{"formula": "MnIrGe", "sg": "P-62m, No. 189", "xc": "r2SCAN+rVV10", "magnetization M [Bohr magnetons per atom]": 1.34}